Simulation summary

DFT (r2SCAN) run on Zn3Ca3Te2O12 garnet finished: heat of formation = -2.10 eV/atom
DFT (r2SCAN) run on Gd2Cu2O2SeS (P4mm) finished: O 2p orbital occupancy per atom = 4.8, O 2p-band center vs. VBM (occupied states) = -3.92 eV, Se 4p orbital occupancy per atom = 4.9, Se 4p-band center vs. VBM (occupied states) = -3.43 eV, S 3p orbital occupancy per atom = 4.9, S 3p-band center vs. VBM (occupied states) = -4.14 eV
r2SCAN+U run on orthorhombic GaInMnO4 (Imma, no. 74) finished: spacing between the uppermost valence band and the next one of like spin = 0.00 eV
r2SCAN+rVV10 run on orthorhombic AgNaK2Cl4 (Imma, no. 74) finished: average electron effective mass = 0.43 m0
r2SCAN+rVV10 run on orthorhombic Ni3Rb2Te4 (Fmmm, no. 69) finished: mean Bader effective charge Q_B of Rb = 0.78 e, mean Bader effective charge Q_B of Ni = 0.04 e, mean Bader effective charge Q_B of Te = -0.42 e
r2SCAN + SOC run on hexagonal Ga4V5 (P63/mcm, no. 193) finished: magneto-crystalline anisotropy energy density K_MCA = -0.18 MJ/m³, magnetic anisotropy ΔE = -0.029 meV per magnetic atom
DFT (r2SCAN) run on tetragonal Pa2BaLi2O7 (I4/mmm, no. 139) finished: density of states effective mass for electrons = 17 m0, N_c at 300 K = 1.7e+21 cm^-3, energy separation to the next conduction band = 0.00 eV, effective mass (holes) = 1.8 m0, density of states effective mass of holes = 2.8 m0, valence-band effective DOS at 300 K = 1.2e+20 cm^-3
DFT (r2SCAN) run on Mn2FeRh9 (P4/mmm) finished: 3d-projected local density of states at the Fermi level per eV per manganese atom = 0.47, 3d-projected local density of states at the Fermi level per eV per iron atom = 0.34, 4d-projected local density of states at the Fermi level per eV per rhodium atom = 0.96
DFT (r2SCAN) run on tetragonal InMnY2C (P4/mmm, no. 123) finished: Y 4d orbital occupancy per atom = 2.1, occupied Y 4d band centre relative to E_F = -2.31 eV, Mn 3d orbital occupancy per atom = 5.4, occupied Mn 3d band centre relative to E_F = -3.11 eV, In 5s orbital occupancy per atom = 1.2, occupied In 5s band centre relative to E_F = -5.86 eV
DFT (r2SCAN) run on orthorhombic Au2Pd2Ba3Ge4 (Immm, no. 71) finished: mean Bader effective charge Q_B of Ba = 1.32 e, mean Bader effective charge Q_B of Pd = -0.56 e, mean Bader effective charge Q_B of Au = -0.90 e, mean Bader effective charge Q_B of Ge = -0.26 e
r2SCAN+rVV10 run on Y3GaTe2 (Immm) finished: closest Y–Ga contact distance = 2.89 Å, closest Y–Te contact distance = 3.05 Å
r2SCAN+rVV10 run on monoclinic BiSn (C2/m, no. 12) finished: 5s-projected local density of states at the Fermi level per eV per tin atom = 0.080, 5p-projected local density of states at the Fermi level per eV per tin atom = 0.37, 6s-projected local density of states at the Fermi level per eV per bismuth atom = 0.041, 6p-projected local density of states at the Fermi level per eV per bismuth atom = 0.44